anatase TiO2, As_i defect, at the defect's most favorable μ limit
functional: r2SCAN with HSE06 band edges
remark: further charges may be stable
formation energy for EF in the middle of the band gap: -2.40 eV

β-YF3, O_F defect, 4c site at fractional coordinates (0.48, 0.25, 0.91), growth optimized for forming this defect
functional: r2SCAN with HSE06 band edges
formation energy for EF in the middle of the band gap: 0.77 eV

I41/a BaAu2O4(112) on F-43m GaP(110)
functional: r2SCAN+rVV10
work of interfacial separation: 2.24 J/m2
interface dipole barrier: 0.37 eV

ZnSO4·H2O (C2/c), at 300 K
functional: r²SCAN
percentage share of four-phonon interactions in the scattering of heat-conducting phonons: 11
percentage of lattice thermal conductivity from wave-like tunnelling: 13

Ti4Mo3Ir (Pmmm, No. 47), 193Ir Mössbauer effect
functional: r²SCAN
ΔEQ(Ir): 2.86 mm/s
Vzz at the Ir nucleus: 18.3 ×10²¹ V/m²
asymmetry parameter of the electric field gradient at Ir: 0.28

La4Ir3 (I-43d, No. 220)
functional: r²SCAN
abs(CQ) for Ir: 465 MHz
frequency of the uppermost Ir NQR line: 233 MHz

Rh3PdPt4 (I4/mmm)
functional: r²SCAN
Vzz at the Pt nucleus: -0.69 ×10²¹ V/m²
asymmetry parameter of the electric field gradient at Pt: 0.69

CsPb3Cu4Cl12 (R32, No. 155)
functional: r²SCAN
mean-field transition temperature TMF: 35 K
θCW: 35 K
magnon bandwidth W: 105 meV
quadratic spin-wave dispersion coefficient: 553 meV Å²
micromagnetic exchange stiffness: 0.36 pJ/m

Cu2(OH)3Cl (Pnma, No. 62), at a temperature of 300 K
functional: r²SCAN
percentage of lattice thermal conductivity from wave-like tunnelling: 8

monolayer BiOCl/Mo(100)
functional: r2SCAN+rVV10 with HSE06 band edges
remark: this method failed a lab check: a barrier's change between two contacts, against spectra
φBn: -0.647 eV

BaMgSb2 (P4/nmm)
functional: r2SCAN+rVV10
Vzz at the Ba nucleus: -0.43 ×10²¹ V/m²
asymmetry parameter of the electric field gradient at Ba: 0.00
abs(CQ) for Ba: 2.44 MHz
frequency of the uppermost Ba NQR line: 1.22 MHz

CaF2 (Fm-3m), V on Ca's site
functional: r2SCAN with HSE06 band edges
(-1/0) CTL above the VBM: 8.86 eV
(-1/0) CTL below the CBM: 0.59 eV

C44H28LiN4 (P-1, No. 2)
functional: r2SCAN+rVV10
net magnetic moment μ: 0.00 μB/atom

Sr2CaIr (Pnma, No. 62), 193Ir Mössbauer effect
functional: r²SCAN
ΔEQ(Ir): 0.92 mm/s
Vzz at the Ir nucleus: 5.83 ×10²¹ V/m²
asymmetry parameter of the electric field gradient at Ir: 0.34

Y2CoNi (P21/m, No. 11)
functional: r2SCAN + spin-orbit coupling
orbital moment per Co atom for M ∥ [1 0 0.21]: 0.064 Bohr magnetons
orbital moment per Ni atom for M ∥ [1 0 0.21]: 0.022 Bohr magnetons
orbital moment per Co atom for M ∥ [0.10 0 1]: 0.063 Bohr magnetons
orbital moment per Ni atom for M ∥ [0.10 0 1]: 0.023 Bohr magnetons

Ni5SbAs (P4/mmm, No. 123)
functional: r²SCAN
ratio of bulk modulus to shear modulus: 3.21
sound velocity vT (shear mode): 2.47 km s⁻¹
average speed of sound: 2.78 km s⁻¹
characteristic Debye temperature Θ: 354 K

Mg3Rh2AuIn3 (P-62m, No. 189)
functional: r²SCAN
Vzz at the Au nucleus: 20.6 ×10²¹ V/m²
asymmetry parameter of the electric field gradient at Au: 0.00
abs(CQ) for Au: 272 MHz
frequency of the uppermost Au NQR line: 136 MHz

K3Sr2OsO6 (C2/m, No. 12)
functional: r²SCAN
Vzz at the Os nucleus: -0.96 ×10²¹ V/m²
asymmetry parameter of the electric field gradient at Os: 0.58

BaAu2SnSe4 (I222), 197Au Mössbauer spectrum
functional: r2SCAN+rVV10
ΔEQ(Au): -4.27 mm/s
Vzz at the Au nucleus: -40.2 ×10²¹ V/m²
asymmetry parameter of the electric field gradient at Au: 0.08

CaMg3SiN4 (I41/a), Ca on Mg's site, site 16f at 0.01 0.38 0.32, in the growth that favours it most
functional: r2SCAN with HSE06 band edges
defect formation energy at the valence band maximum (q = +1): 0.19 eV
defect formation energy at the valence band maximum (q = 0): 0.64 eV

SrPd2SbAs (P4/nmm, No. 129)
functional: r²SCAN
ratio of bulk modulus to shear modulus: 4.34

Ti3MoZn (Cmcm)
functional: r²SCAN
electron count per formula unit in the interstitial region: 0.13

Li3NbO4 (P2/c, No. 13), W_Nb defect, at the defect's most favorable μ limit
functional: r2SCAN with HSE06 band edges
remark: further charges may be stable
formation energy for EF in the middle of the band gap: -0.89 eV

Fr2Cu2F7 (C2/m, No. 12)
functional: r2SCAN shifted to the HSE06 gap
direct absorption coefficient at 589 nm: 5.8 per μm

a-N0.5714Si0.4286, Cr_Si defect, averaged over sites
functional: HSE06
remark: this method failed its lab check in oxides; a learned potential made the glass
(0/+1) CTL above the VBM: 0.83 eV
(0/+1) CTL below the CBM: 3.38 eV

La2Pt2Au3 (C2/m, No. 12)
functional: r²SCAN
Vzz at the Pt nucleus: 30.0 ×10²¹ V/m²
asymmetry parameter of the electric field gradient at Pt: 0.70

antiperovskite Ca3SnO, Sn_i defect
functional: HSE06
(-1/0) CTL above the VBM: 0.07 eV
(-1/0) CTL below the CBM: 0.30 eV
(-2/-1) CTL above the VBM: 0.26 eV
(-2/-1) CTL below the CBM: 0.10 eV

BaPt2GeBi (P21/m, No. 11)
functional: r²SCAN
AU: 0.34

Hg5Te4Se (R3m, No. 160), hole transport
functional: HSE06 + spin-orbit coupling
maximum power factor per unit relaxation time (PF/τ) at 300 K: 2.9 ×10¹⁰ W/(m K² s)
maximum power factor per unit relaxation time (PF/τ) at 600 K: 9.1 ×10¹⁰ W/(m K² s)

BiAlCrO6 (P42nm, No. 102)
functional: r2SCAN + spin-orbit coupling
μ_orb of Cr (spins ∥ a): -0.030 Bohr magnetons

Zr3MnRu2 (P4/mmm, No. 123)
functional: r2SCAN + spin-orbit coupling
Mn orbital moment for magnetization along the c axis: 0.004 Bohr magnetons
μ_orb of Mn (spins ∥ a): 0.006 Bohr magnetons

Sr5Ge2N6 (C2/c, No. 15), hole transport
functional: r2SCAN + spin-orbit coupling
absolute Seebeck coefficient S(T = 600 K) at doping level N = 1e+21 cm⁻³: 122 uV/K